DFT results

When a Zr atom (in C4H11N2Zr; bonded to 2 N and C, and to 2 O of the surface) of the adsorbed product of the step O-Zr(NMe2)3* → O-Zr(NMe2)(NMeCH2)* + HNMe2 (earlier: Zr(NMe2)4 binds at O-H and loses NMe2 as HNMe2) on hydroxylated monoclinic ZrO2(-111), with 4.5 bridging OH per nm² (coverage 0.75 per nm²) is calculated with r2SCAN ΔSCF on r2SCAN+rVV10 geometries (remark: its lab check passed, but had no case like this; the product may have lower forms; less sure for a transition metal in a compound), the Zr 3d5/2 CLS relative to the substrate component is -1.10 eV, the initial-state Zr 3d5/2 chemical shift referenced to the substrate signal is -1.09 eV and the Zr 3d5/2 final-state shift vs. the substrate line is -0.01 eV.